First-principles data

Within r2SCAN molecular dynamics, the recoil ejection of In from the surface of bare (110)-oriented InP surface (kick 25° from the outward normal at a random open azimuth to the In atom, which has 3 In-P bonds to the surface and lies 0.64 Å below the highest atom, 1.47 nm² cell at 0 K, one trajectory after a recoil of 6.631 eV) is found to have a maximum restoring force F<sub>max</sub> on In of 2.35 eV/Å, an upward shift of the indium atom where the force is largest of 1.05 Å, a zenith angle of the direction of travel as the ejected In clears the surface of 41 deg, an E<sub>∥</sub> of In as it clears the surface of 0.40 eV, a slab KE as In clears the surface of 0.66 eV and a max atomic displacement (slab atoms, at the time of In escape) of 1.45 Å.

near-interface O interstitial in the m-HfO<sub>2</sub>(001)/a-SiO<sub>2</sub> stack (5.1 Å into the monoclinic HfO2 from interface 2, bonded to 3 Hf + 1 O at charge +2, bonded to 3 Hf at charge -2) was studied in HISS (remark: one site in one model; the defect moves or rebonds away from this site; not converged with the cell's size; the same calculation in HSE06 missed its lab check), where its effective correlation energy U (negative for negative-U behavior), charge state +1 equals -0.73 eV.

Within r2SCAN, the complex formed by a substitutional Ga impurity at the Zn site and an O-site vacancy (GaZn–VO) in wurtzite ZnO (P6<sub>3</sub>mc) (net spin 0 μB at charge +3 and 1 μB at charge +2, in a metastable form at charge +3) (remark: one charge is never the lowest (negative U); the pair isn't bound at some charges; from an extrapolated curve; such barriers missed their lab check, and real ones can be far lower) is found to have a classical e⁻ capture barrier (CCD curve crossing, q<sub>initial</sub> = +3) of 0.00 eV, a nonradiative electron capture barrier in the Marcus approximation, charge state +3 before capture of 0.00 eV and an E<sub>b</sub> (Marcus), hole capture, q = +2 of 0.17 eV.

The reaction O-H* + SiH3(NiPr2) → O-SiH2(NiPr2)* + H2 (first ligand exchange) on non-crystalline SiO<sub>2</sub> bearing 4.1 surface OH groups per nm² (1.45 nm² cell) was studied in transition-state theory on HSE06-D3(BJ)//r2SCAN+rVV10 (remark: r2SCAN+rVV10 missed its lab check on barriers; one patch of a glass that a learned potential made), where its log10 surface reaction rate constant (s⁻¹, from the adsorbed state, 100 °C) equals -8.7, its log10 surface reaction rate constant (s⁻¹, from the adsorbed state, 200 °C) equals -4.2, its log10 surface reaction rate constant (s⁻¹, from the adsorbed state, 300 °C) equals -1.3 and its log10 surface reaction rate constant (s⁻¹, from the adsorbed state, 400 °C) equals 0.8.

A C atom (in C5H9N2, which has no bond to the surface; bonded to 3 H and N; one of 2 alike) of reacted 1,3-dimethylimidazol-2-ylidene (turned into C5H9N2 (with H from the slab, with no bond to the surface)) on hydroxylated anatase TiO<sub>2</sub>(001) surface (4.7 terminal OH/nm²) (coverage 0.78 per nm²) was studied in r2SCAN ΔSCF on r2SCAN+rVV10 geometries (remark: not checked against measurements; the real surface's full reconstruction is left out; other products may be lower), where its core-level C 1s binding-energy shift (relative to C bonded to 3 H and N in gaseous IMe) equals 0.71 eV, its initial-state part of the C 1s shift (relative to C bonded to 3 H and N in gaseous IMe) equals 1.78 eV and its final-state (screening) part of the C 1s shift (relative to C bonded to 3 H and N in gaseous IMe) equals -1.07 eV.

Within G0W0@ωB97X-D3(BJ)//ωB97X-D3(BJ), gaseous Nb(NtBu)Cl3 (name: (tert-butylimido)trichloroniobium) (remark: not checked against measurements) is found to have an ionisation energy of occupied level 13, counted from the highest, degenerate levels grouped of 22.8 eV, an ionisation energy of occupied level 14, counted from the highest, degenerate levels grouped of 23.4 eV, an ionisation energy of occupied level 15, counted from the highest, degenerate levels grouped of 24.4 eV and an ionisation energy of occupied level 16, counted from the highest, degenerate levels grouped of 27.3 eV.

Within r2SCAN, (Be, Ge)-codoped w-GaN with Be on 16.7% and Ge on 16.7% of cation sites (stress-free, one quasi-random Ga32Be8Ge8N48 cell) (remark: not checked against measurements) is found to have a c-axis longitudinal speed of sound under open-circuit conditions of 8.36 km/s.

Within PBEsol on r2SCAN+rVV10 geometries, an M-phase (P21/c) Hf<sub>0.5</sub>Zr<sub>0.5</sub>O<sub>2</sub> (-111) film with 6 layers of metal ions and vacuum on both sides (Hf and Zr in alternate planes, bare, doped with 1 Zn for Hf and 1 O vacancy per 44 Å² cell, dopants in the second cation layer) (remark: the same calculation in r2SCAN+rVV10 missed its lab check) is found to have a segregation energy relative to the film centre, negative if favourable of -0.392 eV per Zn.

The complex formed by a substitutional Si impurity at the Zr site and an O-site vacancy (SiZr–VO) in monoclinic ZrO<sub>2</sub> (P2<sub>1</sub>/c) (charge +1, spin 1/2, on the O site with 3 Zr at a mean 2.09 Å, about C1 symmetry, nucleus: Si with 4 O at 1.66 to 1.70 Å, part of the defect, 3.36 Å from the atom with the most spin) was studied in HSE06 (remark: this charge is never the stable one; the isotropic part lacks core polarization), where its ²⁹Si principal hyperfine coupling constant (smallest in magnitude) equals -3.87 MHz, its intermediate-magnitude principal value of the ²⁹Si hyperfine tensor equals -4.12 MHz and its ²⁹Si principal hyperfine coupling constant of largest magnitude equals -4.89 MHz.

Within CCSD(T)//PBE0-D3(BJ), the gas-phase reaction RhCl3 + H2 → RhHCl2 + HCl (remark: not checked against measurements; a ground state's spin is unsure; a large T1 diagnostic; the program warned about an electronic state) is found to have a reaction enthalpy at 298 K of -32.1 kJ mol⁻¹.

Within HSE06 on r2SCAN geometries, an O atom (bonded to 1 In and 2 Ga; 3.73 Å from the defect) at interstitial H (charge +1; as a hydroxyl; nearest metals Ga at 2.5 Å, In at 2.7 Å, Zn at 2.7 Å, Zn at 2.7 Å and Zn at 2.9 Å) in amorphous In-Ga-Zn oxide (In:Ga:Zn = 1:1:2) (remark: such values missed their lab check; a learned potential made the glass) is found to have a C_Q (e²qQ/h) of ¹⁷O of 4.97 MHz.

The recoil ejection of F from the surface of fluorinated (-111)-oriented surface of monoclinic-phase HfO<sub>2</sub> with fluorine at 18.3 atoms per square nanometre (kick 25° from the outward normal at a random open azimuth to the F atom, which has 1 F-Hf bond to the surface and is outermost, 1.31 nm² cell at 0 K, one trajectory after a recoil of 8.179 eV) was studied in r2SCAN molecular dynamics, where its change in potential energy ΔU at t = 7.25 fs equals 2.06 eV, its change in potential energy ΔU at t = 14.62 fs equals 3.83 eV, its change in potential energy ΔU at t = 23.4 fs equals 5.01 eV, its change in potential energy ΔU at t = 35.52 fs equals 5.83 eV and its change in potential energy ΔU at t = 47.24 fs equals 6.16 eV.

He in an interstitial position (He<sub>i</sub>) in hexagonal close-packed Ti (in the lowest form on its migration path) was studied in PBEsol (remark: a rival form or path lies close; this method missed its lab check), where its trace of the relaxation volume tensor equals 6.7 Å3.

Within rev-vdW-DF2, a single Y adatom on bare GaN(10-10) (remark: the same calculation in r2SCAN+rVV10 missed its lab check on barriers; the adatom is metastable, as it's lower once it enters or rearranges the surface) is found to have a ΔE<sub>hop</sub>, easy direction of 0.897 eV and a second-lowest directional hopping barrier for surface diffusion of 2.979 eV.

Within PBEsol on r2SCAN geometries, Ru diffusion by exchange with a vacancy in RhAl (Pm-3m) (on Rh's site, paired with a vacancy of Rh) (remark: not checked against measurements) is found to have a binding energy of the solute–vacancy pair (positive values mean binding) of -0.06 eV.

Within HSE06 on r2SCAN geometries, an In atom (bonded to 4 O; 3.32 Å from the defect) at an O vacancy with one H 2.1 Å away (charge -1; as H on metal; the missing O was bonded to 1 In and 2 Ga; the metals nearest to the vacant site are Ga at 1.4 Å, In at 1.7 Å, Ga at 2.5 Å, Ga at 3.4 Å and Ga at 3.4 Å) in a-InGaO (In:Ga = 1:1) (remark: such values missed their lab check, which had only other elements; a learned potential made the glass; the structure isn't a minimum in HSE06; metals trap two of the electrons, and in HSE06 such forms are almost never as stable as charge +1) is found to have a ¹¹⁵In quadrupolar coupling constant C_Q of -376 MHz.

An O atom (neighbours Ga at 1.83 Å (which has 4 O), Ga at 1.87 Å (5 O), Zn at 1.98 Å (4 O)) in a-GaZnO (Ga:Zn = 2:1) (defect-free, quenched sample 3, 1 eV broadening, energy scale calibrated to ZnO's measured peak) was studied in r2SCAN with a full core hole (remark: not checked against measurements; a learned potential made the glass), where its oxygen K-edge photoabsorption cross section at peak 1 of 2 equals 1.14 Mb and its O K-edge absorption cross section at the 2nd of 2 peaks equals 0.94 Mb.

the aqueous equilibrium [Fe(H2O)6]²⁺ + Br⁻ ⇌ [FeBr(H2O)5]⁺ + H2O was studied in r2SCAN-D4/SMD//B3LYP-D4 with 12 explicit outer waters (remark: the same calculation in ωB97M-V/SMD missed its lab check; the method's mean absolute error on like measurements is 2.9 log units), where its log10 of the complex formation constant at 25 °C equals 0.4.

Ge–O bond cleavage in the germanium silicate cluster model GeF<sub>3</sub>–OSi(OH)<sub>3</sub> by HF with H<sub>3</sub>O⁺ in aqueous solution (3 further explicit waters, etchant at 1 mol/L, its parts already together, associative path) was studied in LC-ωPBE-D3(BJ)/SMD//B3LYP-D4 (remark: this method missed its lab check; the change with temperature is unreliable), where its decadic logarithm of the Eyring–Polanyi rate per bond in s⁻¹ at 80 °C with the pre-formed etchant complex at 1 mol dm⁻³ equals 6.4.

Within B3LYP-D4/C-PCM, the aqueous oxidation of the Si-H bond of SiH2(NH2)-H (a cluster model of hydrogen-rich nitride or polysilazane) by peracetic acid (3 further explicit waters, etchant at 1 mol/L, multistep oxidation) (remark: this method missed its lab check; probably overstates the barrier, as another protonated group would leave first) is found to have a rise in G at 25 °C evaluated between the same two points as the ωB97M-V barrier of 48.3 kJ mol⁻¹.

Within harmonic transition-state theory on RPBE//rev-vdW-DF2, the reaction IrCl(CO)3* → Ir(CO)3* + Cl* on Ir(111) precovered with 7.8 Si per nm² (1.03 nm² cell) (remark: a bond is so stretched that an adsorbate may be little more than its pieces; it may split as it lands; the surface itself rearranges; may be too fast, as any rise to the separated fragments isn't counted) is found to have a log10(k<sub>f</sub>/s⁻¹) at 200 °C of 12.5, a log10(k<sub>f</sub>/s⁻¹) at 300 °C of 12.5 and a log10(k<sub>f</sub>/s⁻¹) at 400 °C of 12.5.

a shorted capacitor of polar (Pca21) Hf0.5Zr0.5O2 (001) between N-ended TiN(111) electrodes (8 cation planes thick, ordered alloy, rock-salt TiN strained to fit the film, abrupt single-domain model, polarization counted from cubic fluorite, with 1/2 H added for each outermost cation at its top interface, at the top electrode) was studied in PBEsol on r2SCAN+rVV10 geometries (remark: the same calculation in r2SCAN+rVV10 missed its lab check; an electrode reconstructed; includes any change in the interface's bonding), where its ΔΦ<sub>B</sub> for electrons (P away from electrode − P toward electrode) equals -1.80 eV.

The etch step (*N)2(*NH)SiF + H2O(g) → (*N)(*NH)SiF(OH) + *NH (H2O breaking the Si-N back bond (to *N)) on Si<sub>3</sub>N<sub>4</sub> (amorphous, surface F: 4.3 nm⁻², surface NH: 4.3 nm⁻²) (at the Si that starts bonded to F at 1.59, N at 1.69, N at 1.80 and N at 1.84 Å, whose 1.84 Å bond breaks, 1.16 nm² cell) was studied in r2SCAN+rVV10 (remark: one patch of a glass that a learned potential made; one site of one small amorphous model; the surface is metastable, as it has a lower form; so low a frequency is only rough), where its lower limit of the transition-state imaginary vibrational frequency equals 60 cm^-1.

A Ga atom (bonded to 4 O at 1.92 to 2.09 Å and 1 Zn at 2.56 Å; 1.6 Å from the defect's centre; 5.4 Å into the amorphous InGa3Zn2O8 from the interface) at an O vacancy (charge 0; 6.5 Å into the amorphous InGa3Zn2O8 from the interface) in a stack of amorphous InGa<sub>3</sub>Zn<sub>2</sub>O<sub>8</sub> capped with amorphous Al<sub>2</sub>O<sub>3</sub> was studied in HSE06 ΔSCF (remark: atoms' shifts narrowly missed their lab check; one small model of the interface), where its Ga 2p core-electron binding energy shift (ΔCEBE), zeroed at the interior average of the amorphous InGa<sub>3</sub>Zn<sub>2</sub>O<sub>8</sub> film without the defect equals -0.68 eV.